Computed values

[RPBE] Co (#225), interstitial P diffusion, ferromagnetic, bottleneck saddle for long-range 3D diffusion, P surrounded by 6 Co, Co relaxed away from perfect-lattice positions: QTAIM atomic charge q(P) = -0.22 e, V_Bader(P) = 11.8 Å^3, magnetic moment on the P atom = 0.03 Bohr magnetons, total magnetic moment change ΔM with respect to the pristine host = -4.1 Bohr magnetons
[RPBE ΔSCF on r²SCAN+rVV10 geometries] clean (111) surface of copper, surface Cu atom (bonded to 9 Cu, and to Zn of the adsorbate; level with the adsorbate-free surface's top heavy atom; one of 3 alike) beside the adsorbed product of the step ZnEt* → Zn* + Et* (earlier: ZnEt2 dissociates at its bond to Et), adsorbed at an areal density of 1.14/nm² (remark: its lab check passed, but had no case like this; the product may have lower forms): Cu 2p3/2 BE (vs. EF, one-point calibration to experiment) = 932.84 eV, Cu 2p3/2 BE shift from the substrate signal = 0.03 eV
[transition-state theory on PBEsol] a single Bi adatom on monolayer 1T-SnS2 (remark: the same calculation in r2SCAN+rVV10 missed its lab check on barriers; the prefactor is assumed, and may be tenfold off): hopping rate per path in the easiest direction at 25 °C = 9000 s⁻¹, hopping rate per path in the easiest direction at 100 °C = 670000 s⁻¹, hopping rate per path in the easiest direction at 250 °C = 1e+08 s⁻¹, hopping rate per path in the easiest direction at 400 °C = 1.7e+09 s⁻¹
[r²SCAN ΔSCF on r²SCAN+rVV10 geometries] hydroxylated (0001) surface of wurtzite ZnO with 5.6 bridging OH groups per nm², surface Zn atom (bonded to 3 O, and to O of the adsorbate; 1.3 Å below the adsorbate-free surface's top heavy atom; one of 2 alike) beside the adsorbed product of the step OH* + tBuOH → OtBu* + H2O, adsorbed at an areal density of 0.92/nm² (remark: the slab has an unscreened polarization field; the slab's own field lowers the top's lines by roughly 0.2 eV against the substrate's; the product may have lower forms): Zn 2p3/2 BE shift from the substrate signal = 0.24 eV, initial-state contribution to the substrate-referenced zinc 2p3/2 binding-energy shift = 0.17 eV
[HSE06 on r²SCAN geometries] indium gallium oxide (amorphous, 3 In per 1 Ga), O atom (bonded to 3 In and 1 Ga; 3.74 Å from the defect) at interstitial H (charge +1; as a hydroxyl; nearest metals In at 2.6 Å, In at 2.6 Å, In at 2.6 Å, In at 2.8 Å and In at 3.2 Å) (remark: such values missed their lab check; a learned potential made the glass; includes a lasting rearrangement of the glass): ¹⁷O QCC (C_Q) = 2.73 MHz
[PBEsol on r²SCAN geometries] WC (P-6m2), Ge migration by the vacancy mechanism, on C's site, paired with a vacancy of C (remark: the same calculation in r2SCAN missed its lab check): Ea for diffusion at constant cv = 3.32 eV
[HSE06] Si, Se–H complex (Se_Si–Hᵢ), charge 0, spin 1/2, about C3v symmetry, nucleus: Si with 4 Si at 2.35 to 2.36 Å, 5.84 Å from the atom with the most spin, mean of 3 alike (remark: the cell is far too small for this state; the isotropic part lacks core polarization): smallest-magnitude principal value of the ²⁹Si hyperfine tensor = -18.6 MHz, ²⁹Si principal hyperfine coupling constant (intermediate in magnitude) = -18.7 MHz, silicon-29 hyperfine interaction along the principal axis of strongest coupling = -19.6 MHz
[RPBE//r²SCAN+rVV10] bulk MnCl2 (R-3m), etch reaction MnCl2(s) + CH3CN(g) → MnCl2(CH3CN)(g) (remark: only r2SCAN+rVV10 has a lab check's verdict): ΔE_rxn per atom removed (overall reaction) = 0.26 eV
[r²SCAN] Ru (#225), uniaxial strain ⊥ (100), zero transverse strain (remark: run without spin, though a magnetic state lies lower at the highest stress): lowest vibrational frequency of a small supercell strained 6% in tension (rigid translations removed, imaginary shown as negative) = 1.76 THz
[BEEF-vdW on rescaled rev-vdW-DF2 geometries] Zr in place of one Ti atom 4.2 Å below the TiN(100) surface (remark: the same calculation in rev-vdW-DF2 missed its lab check on pure metals): substitution energy of Zr for Ti relative to bulk Zr and bulk Ti = 0.47 eV
[HISS] m-HfO₂, Ti–N complex (Ti_Hf–Nᵢ), spin magnetic moments of 0 and 1 μB in charge states +3 and +2, respectively, metastable in charge state +3 (remark: such values missed their lab check): vertical emission energy for radiative capture of an electron by the defect in charge state +3 = 3.36 eV, vertical defect-to-conduction-band transition energy, initial charge +2 = 6.43 eV
[r²SCAN+rVV10] cubic zinc-blende GaN with 12.5% of the cations substituted by Sr and 12.5% by Zr, fully relaxed, single Ga₃₆Sr₆Zr₆N₄₈ SQS (remark: not checked against measurements): lattice parameter a = 4.676 Å
[r²SCAN+rVV10] Zn_4 cluster on the clean TaC(100) surface, not reacted with the substrate (remark: this method missed its lab check): heaped or upright form energy, taken relative to the flat-lying form = 0.96 eV
[RPBE//r²SCAN+rVV10] Cl-passivated Ge(111) slab, one Cl per top Ge atom, with 3.2 Cl per square nanometre adsorbed on it, reaction 1/2 Cl2(g) → Cl(surface), surface unit cell of 1.25 nm² (remark: r2SCAN+rVV10 missed its lab check on metals; a rebuilt layer, which a real surface needn't reach): mean reaction energy between zero coverage and this coverage = -0.57 eV, average reaction energy from 1.6 per nm² to this coverage = -0.98 eV
[transition-state theory on r²SCAN+rVV10] GeO₂ in the amorphous state, reaction Ge-O + CH3OH → Ge-OCH3 + H-O of one molecule with one Ge-O bond, one bond selected for low ETS, r = 1.77 Å, CN(attacked Ge) = 4 O, CN(leaving O) = 2 Ge, θ(Ge–O–Ge) = 124° (remark: not checked against measurements; a learned potential made the glass; other bonds change too; may be several orders of magnitude too high; no tunnelling or back reaction): lg r at 25 °C (reaction frequency r per bond in s⁻¹, gas uptake equilibrated at 1 bar) = 1.2
[optB86b-vdW on r²SCAN geometries] TaN (#189), Cu-for-Ta substitution, lowest-energy inequivalent site (remark: not checked against measurements; may not be converged with the cell's size): dissolution energy of Cu with elemental bulk Cu and Ta as reference states = 3.37 eV
[transition-state theory on PBEsol with r²SCAN+rVV10's prefactor] zinc adatom on iridium (100) (remark: the same calculation in r2SCAN+rVV10 missed its lab check on barriers): hopping rate per path in the easiest direction at 25 °C = 1.4 s⁻¹, hopping rate per path in the easiest direction at 100 °C = 440 s⁻¹, hopping rate per path in the easiest direction at 250 °C = 320000 s⁻¹, hopping rate per path in the easiest direction at 400 °C = 1.2e+07 s⁻¹
[DD-PBE0 on HSE06 geometries] wurtzite AlN (P63mc), Sc on Al's site next to a vacancy of N, charge -1, spin 1, about Cs symmetry, nucleus: N with 4 Al at 1.90 to 1.93 Å, 2.95 Å from the atom with the most spin: isotropic part of the nitrogen-14 hyperfine tensor = 12.3 MHz, axial part b of the ¹⁴N hyperfine interaction (A∥ = a_iso + 2b) = 1.09 MHz, ¹⁴N quadrupole coupling constant e²qQ/h = 0.33 MHz, spin density integrated over the atom's Voronoi cell = 0.058 electrons
[r²SCAN with HSE06 band edges] HfSiO₄ (#141), As at an interstitial site (remark: a lower state may be missing; a further charge may be stable): highest stable defect charge state = 5 e
[PBEsol on r²SCAN geometries] RhSi (#62), Fe-for-Rh substitution: magnetic moment on the Fe atom = 1.05 Bohr magnetons
[PBEsol on HSE06 geometries] monoclinic Ga₂O₃, In–vacancy complex (In_Ga–Vac_Ga), charge -2, spin 1/2, on the Ga site with 4 O at a mean 1.84 Å and the Ga site with 6 O at a mean 2.00 Å, about Cs symmetry, nucleus: Ga with 4 O at 1.83 to 1.87 Å, 4.29 Å from the atom with the most spin (remark: the isotropic part lacks core polarization): isotropic hyperfine parameter a(⁶⁹Ga) = -7.39 MHz, axial hyperfine coupling constant b of ⁶⁹Ga (with A∥ = a + 2b) = 0.46 MHz
[PBEsol ΔSCF on r²SCAN+rVV10 geometries] bare β-Si3N4(10-10), surface Si atom (bonded to 4 N; 0.6 Å below the adsorbate-free surface's top heavy atom; one of 3 alike) beside intact adsorbed HNMe2, coverage 0.76 per nm² (remark: its lab check passed, but had no case like this; a bond of the surface opens): Si 2p3/2 binding energy (referenced to the vacuum level of the adsorbate-free surface, calibrated to one measured line) = 108.10 eV, Si 2p3/2 BE shift from the substrate signal = 0.83 eV
[r²SCAN with HSE06 band edges] ordered Hf₀.₅Zr₀.₅O₂ (#4), Pt at an interstitial site, atomically ordered alloy, growth limit most favourable to defect formation, platinum chemical potential of 0 eV measured from the element (remark: a lower state may be missing; not checked against measurements): E_form (EF at midgap) = 6.27 eV
[r²SCAN+rVV10//rev-vdW-DF2] the reaction CH3CH(CH3)OH* → CH3CH(CH2)OH* + H* on Mo(110) precovered with 2.3 (Cp) per nm², 1.75 nm² cell (remark: the same calculation in rev-vdW-DF2 missed its lab check on clean surfaces' barriers): Ea from the adsorbed reactant = 0.77 eV